DFT results

r2SCAN meta-GGA predicts that Mn2Sc (Cmcm) has a magnetic moment per atom of 0.02 μB/atom. r2SCAN+rVV10 gives GaTeCl (Pnnm) a magnetic moment per atom of 0.00 μB/atom. r2SCAN meta-GGA gives In2PtCa (Cmcm) a magnetic moment per atom of 0.00 μB/atom. r2SCAN meta-GGA gives Nd2Fe15Al2 (R-3m) (remark: 4f moments left out) a magnetic moment per atom of 1.95 μB/atom. r2SCAN meta-GGA predicts that RhNi2Li (Cmmm) has a magnetic moment per atom of 0.35 μB/atom. r2SCAN meta-GGA predicts that Al2CuS4 (Fd-3m) (remark: the magnetic order is undecided) has a magnetic moment per atom of 0.00 μB/atom. r2SCAN meta-GGA predicts that Rb2Sr3I8 (C2/m) has a magnetic moment per atom of 0.00 μB/atom. r2SCAN+U gives VMgO3 (Cmcm) (remark: the magnetic order is undecided) a magnetic moment per atom of 0.00 μB/atom. r2SCAN+rVV10 predicts that cubic potassium magnesium trichloride has a magnetic moment per atom of 0.00 μB/atom. r2SCAN meta-GGA predicts that NbCu2 (P6/mmm) has a magnetic moment per atom of 0.00 μB/atom. r2SCANh gives Cu2RbS3 (C2/m) a magnetic moment per atom of 0.00 μB/atom. r2SCAN meta-GGA gives Ti4C3Sb (R-3m) (remark: the magnetic order is undecided) a magnetic moment per atom of 0.07 μB/atom. r2SCAN+rVV10 gives barium hexafluorostannate (BaSnF6) (R-3m) a magnetic moment per atom of 0.00 μB/atom. r2SCAN meta-GGA gives PrMgGa (P-62m) (remark: 4f moments left out) a magnetic moment per atom of 0.00 μB/atom. r2SCAN meta-GGA predicts that Ag3AsSe4 (Pmn2_1) has a magnetic moment per atom of 0.00 μB/atom. r2SCAN meta-GGA gives Cd2MgS3 (Cmc2_1) a magnetic moment per atom of 0.00 μB/atom.